detailed balance with unit sticking on RPBE//rev-vdW-DF2 run on Si-terminated HfSi(210) (lattice constants b < c < a) with adsorbed CH₃Br (remark: the same calculation in rev-vdW-DF2 missed its lab check on binding energies) finished: log10 of the desorption rate constant in s⁻¹ (200 °C) = 12.5, log10 of the desorption rate constant in s⁻¹ (300 °C) = 12.9, log10 of the desorption rate constant in s⁻¹ (400 °C) = 13.1
harmonic transition-state theory on optB88-vdW//rev-vdW-DF2 run on the reaction SiFI2* → SiFI* + I* on Mo/Si-terminated tetragonal MoSi2(110) (remark: the same calculation in rev-vdW-DF2 missed its lab check on barriers) finished: log10 of the forward rate constant in s⁻¹ (200 °C) = 11.1, log10 of the forward rate constant in s⁻¹ (300 °C) = 11.4, log10 of the forward rate constant in s⁻¹ (400 °C) = 11.5, log10 of the backward rate constant in s⁻¹ (300 °C, per site at unit coverages) = 12.8
transition-state theory on r2SCAN+rVV10 run on clean InP(110) surface, etch step *InF + HF(g) → *InF-F + H (on 1 P), where F is shared with In (HF splitting its H-F bond; once the site has reacted with 1 HF), 1.47 nm² surface cell (remark: not checked against measurements; a barrierless path may exist; a higher saddle may lie on the way; a lower path may exist) finished: log10 of the rate constant of crossing the barrier in s⁻¹ (from the adsorbed state, 25 °C) = 2.7, log10 of the rate constant of crossing the barrier in s⁻¹ (from the adsorbed state, 250 °C) = 7.4, log10 of the rate constant of crossing the barrier in s⁻¹ (from the adsorbed state, 600 °C) = 10.0
r2SCAN+rVV10 + harmonic transition-state theory on rescaled r2SCAN geometries and vibrations run on NbN (P-6m2), C migration by the interstitial mechanism, at rest C takes a site of N and pushes that atom out, in the fastest direction, within the (001) plane, under 1 bar each of CH4 and H2, as if the solution stayed dilute and no compound formed (remark: not checked against measurements) finished: log10 of the permeability in atoms/(m s) (100 °C) = -82.3, log10 of the permeability in atoms/(m s) (400 °C) = -33.1, log10 of the permeability in atoms/(m s) (800 °C) = -10.0